Calculated properties

ordered MgTi0.5Zr0.5O3 in R3 was studied in GGA-PBEsol, where its formation enthalpy equals -3.11 eV atom⁻¹.
NbHfZrN3 in Imm2 was studied in GGA-PBEsol, where its formation enthalpy equals -1.74 eV atom⁻¹.
Within GGA-PBE, RuTiBa2O6 in P4/mmm (under 2 GPa pressure) (remark: doubtful) is found to have a magnetic moment of 0.07 μB/atom.
ordered Si0.5Ge0.5 in P3m1 was studied in PET-MAD-S 1.6 (machine-learned potential), where its Voigt–Reuss–Hill shear modulus equals 49.80 GPa, its E_VRH equals 123.0 GPa, its C11 equals 149.5 GPa, its C12 equals 50.69 GPa, its C13 equals 30.00 GPa and its C33 equals 177.7 GPa.
GaYO3 in P63/mmc was studied in TPSS, where its electron effective mass m* equals 0.35 m_e.
Within GGA-PBEsol, Mg2AsI in R3m (-3% biaxial strain in the (0001) plane) is found to have a volume of 30.0 Å³ per atom.
Within GGA-PBE, Ni9TbSi4 in I4/mcm is found to have a lattice constant a of 7.777 Å and a unit-cell parameter c of 11.39 Å.
Ti3SrBa2O9 in Pmm2 (+2% [010] uniaxial strain, lateral dimensions fixed) was studied in rigid-ion Morse (force field) (remark: doubtful), where its min. optical phonon freq. at Γ (imag. as negative) equals 98.62 cm^-1.